Calculated properties

## TiSi3O8 (space group P3m1)
GGA-PBEsol results
remark: doubtful: the cell and its end members may not have kept one structure
ΔE_mix vs. P63/mmc SiO2 and P63/mmc TiO2: 19.84 meV per atom